Calculated properties

1. ordered Hf0.5Ti0.5NCl (space group P21/m, no. 11): revPBE calculated minimum direct band gap 1.039 eV
2. wurtzite zinc(II) selenide (space group P63mc, no. 186), (10-10) facet, 3.4 Å thick film: HSE06@PBE calculated minimum direct band gap 3.297 eV [experiment: bulk ZnSe (wurtzite, P63mc): band gap 2.8 eV (300 K, direct)]
3. ordered Si0.5Ge0.5 (space group Ama2, no. 40), (0 1 0) facet, film thickness: 22.2 Å, termination: H: SCAN calculated minimum direct band gap 0.849 eV
4. W2MoS5Se (space group Cm), sheet, 1 layer: r2SCAN+D3(BJ) calculated minimum direct band gap 1.844 eV